Simulation summary

Compound	Space group	System	Theory	Result	expt.
NbKr2Br5	P-1, #2	no spin	r²SCAN+rVV10	shear modulus 5 GPa; Young's modulus 13 GPa	-
cubic ZnIn2S4	Fd-3m, #227	-	r2SCAN	electronic permittivity by r2SCAN 6.52	ZnIn2S4 (phase not stated): electronic permittivity 6 (in the basal plane, 300 K, uniaxial (non-spinel) modification, infrared)
CsKCoO3	Aem2	-	r²SCAN+U	energy of formation -1.38 eV/atom	-
PaPtGe (protactinium platinum germanide)	P-6m2, #187	-	r2SCAN	volume 20.1 Å³/atom	-
Rb3SiTe4	Cmcm	-	r²SCAN+rVV10	largest atomic moment 0.12 μB; magnetisation 0.03 T; size of the spin polarisation at Fermi level 89 %; lead of parallel spins over the best other order 6 meV per magnetic atom	-
Lu2ZnS4 (lutetium zinc sulfide)	Fd-3m, #227	-	r²SCAN+rVV10	energy of formation -1.92 eV/atom	-
Nb7Ni6 μ phase	-	-	r2SCAN	largest atomic moment 0.19 μB; magnetisation 0.08 T; size of the spin polarisation at Fermi level 20 %; lead of parallel spins over the best other order 1 meV per magnetic atom	-
Hf2Ni	I4/mcm	-	r2SCAN	density 12.98 g/cm³; energy above competing phases 13 meV/atom; cohesive energy 6.11 eV/atom; states at Fermi level 0.65 per eV per atom	-